First-principles data

With LDA+U+SOC, we obtain for a (001) slab of potassium tetrafluoronickelate(II) (space group I4/mmm) (6.5 Å thick) (remark: not the ground state; doubtful: it includes the strain energy of another functional's geometry) a γ_surf of 0.27 J/m2.
Calculations on a (110) slab of Mg4Sc3Ag (space group P4/mmm) (4.9 Å thick) with HSE06 hybrid DFT (remark: doubtful: it includes the strain energy of another functional's geometry) yield a γ_surf of 1.01 J/m2.
Calculations on a (10-10) slab of WRh5 (space group P-62m) (16.3 Å thick) with r2SCAN meta-GGA yield a γ_surf of 2.82 J/m2.
With HSE06 hybrid DFT, we obtain for a (001) slab of ZrCuGe (space group P4/nmm) (20.0 Å thick) (remark: doubtful: it includes the strain energy of another functional's geometry) a γ_surf of 2.02 J/m2.
With MACE-MPA-0 (machine-learned potential), we obtain for a (110) slab of PtPd5Ag4 (space group P4/mmm) (7.9 Å thick) a γ_surf of 1.24 J/m2.
Calculations on the (100) surface of In3P2As (space group C2) (18.9 Å film) with DFT (PBEsol) yield a γ_surf of 0.67 J/m2.
Calculations on a (100) slab of MgPd8 (space group I4/mmm) (16.5 Å thick) with HSE06 hybrid DFT (remark: doubtful: it includes the strain energy of another functional's geometry) yield a γ_surf of 1.58 J/m2.
With PET-OMat-S (machine-learned potential), we obtain for a (101) slab of PdNi2Al3 (space group P4/mmm) (11.1 Å thick) a γ_surf of 1.88 J/m2.